Simulation summary

Compound  Symmetry  Case  Method  Remark  Result
cubic GaAl3P4  No. 215  Nb_Ga center, an ordered alloy, with the pure elements as reservoirs  r²SCAN with HSE06 band edges  not checked against measurements  formation energy with Fermi level in mid gap 1.67 eV; most stable charge with Fermi level in mid gap 0.00 e
rhombohedral BaTiO3  R3m  Gd on Ti's site, with the pure elements as reservoirs  HSE06  a hybrid suits this metal reservoir poorly; the guest's 4f shell is frozen; not checked against measurements  formation energy with Fermi level in mid gap 1.33 eV; most stable charge with Fermi level in mid gap -1 e; formation energy with Fermi level at valence band top (charge +1) 1.84 eV; formation energy with Fermi level at valence band top (charge -1) 3.41 eV